Calculated properties

LDA gives NiSe₂ (#164) ((0001) biaxial strain, ε = -2.4%) an electronic density of states near the Fermi level (within about 0.2 eV) of 0.544 states/eV per atom and an average vF of 4.941 10⁵ m/s. LDA predicts that LaGa₂Ge₂ (#164) has an electronic density of states near the Fermi level (within about 0.2 eV) of 0.385 states/eV per atom. PBEsol gives TiIr2Ga (I4/mmm) an electronic density of states near the Fermi level (within about 0.2 eV) of 0.254 states/eV per atom, an average vF of 7.375 10⁵ m/s, a Hill-averaged shear modulus GH of 113.1 GPa, an isotropic Young's modulus in the Voigt–Reuss–Hill (VRH) scheme of 295.7 GPa, a C11 of 366.2 GPa and a C12 of 204.6 GPa. r2SCAN predicts that Ag₂CuAl (#99) has an electronic density of states near the Fermi level (within about 0.2 eV) of 0.242 states/eV per atom, an average vF of 11.16 10⁵ m/s, a polarization-averaged intraband plasma energy of 7.672 eV, an intraband plasma frequency ωp (E ∥ ab) of 7.867 eV, an ωp ∥ c of 7.266 eV and a ρ × λ (directional average) of 10.11 10⁻¹⁶ Ω m². LDA predicts that Na₂MoBr₆ (#148) (uniaxial strain ∥ [112̄0]: -4.5%) has an electronic density of states near the Fermi level (within about 0.2 eV) of 0.607 states/eV per atom, a spin polarisation of the electronic states near the Fermi level of 100 % and a largest local magnetic moment (spin contribution) of 1.665 Bohr magnetons. HSE06 predicts that Ti₆RuTe₂ (#189) has an electronic density of states near the Fermi level (within about 0.2 eV) of 0.642 states/eV per atom. rVV10 predicts that HfTi2S5Se (P3m1) has an electronic density of states near the Fermi level (within about 0.2 eV) of 0.169 states/eV per atom, a Hill-averaged shear modulus GH of 25.74 GPa, an isotropic Young's modulus in the Voigt–Reuss–Hill (VRH) scheme of 63.73 GPa, a C11 of 132.6 GPa, a C12 of 29.18 GPa and a C13 of 11.88 GPa. BEEF-vdW gives Ta₆O (#12) (at 20 gigapascals) an electronic density of states near the Fermi level (within about 0.2 eV) of 0.501 states/eV per atom. r2SCAN gives Ir2RhZn (I-4m2) an electronic density of states near the Fermi level (within about 0.2 eV) of 0.581 states/eV per atom, an average vF of 4.385 10⁵ m/s, a polarization-averaged intraband plasma energy of 4.875 eV, an intraband plasma frequency ωp (E ∥ ab) of 5.304 eV, an ωp ∥ c of 3.878 eV and a ρ × λ (directional average) of 10.90 10⁻¹⁶ Ω m². r2SCAN predicts that ordered ScAl₀.₂₅Ga₀.₇₅ (#8) (at 10 gigapascals) has an electronic density of states near the Fermi level (within about 0.2 eV) of 0.881 states/eV per atom. PBEsol gives Ti₂PtPdCu₂Al₂ (#115) an electronic density of states near the Fermi level (within about 0.2 eV) of 0.468 states/eV per atom, a Hill-averaged shear modulus GH of 45.67 GPa, an isotropic Young's modulus in the Voigt–Reuss–Hill (VRH) scheme of 125.8 GPa, a C11 of 269.5 GPa, a C12 of 79.26 GPa and a C13 of 161.9 GPa. r2SCAN gives ZrZnAg (#129) an electronic density of states near the Fermi level (within about 0.2 eV) of 0.592 states/eV per atom, a polarization-averaged intraband plasma energy of 4.595 eV, an intraband plasma frequency ωp (E ∥ ab) of 4.647 eV, an ωp ∥ c of 4.488 eV, a ρ × λ (directional average) of 11.98 10⁻¹⁶ Ω m² and a (ρλ)_ab of 11.47 10⁻¹⁶ Ω m². LDA gives Sc2O (P4/nmm) an electronic density of states near the Fermi level (within about 0.2 eV) of 0.792 states/eV per atom. AM05 gives Au₅InP (#123) an electronic density of states near the Fermi level (within about 0.2 eV) of 0.339 states/eV per atom. r2SCAN+SOC predicts that Ti₄W₅ (#164) has an electronic density of states near the Fermi level (within about 0.2 eV) of 1.210 states/eV per atom. PBEsol gives Ti₂GaSb₃ (#115) (in the Zr₂GaSb₃ lattice) an electronic density of states near the Fermi level (within about 0.2 eV) of 0.525 states/eV per atom.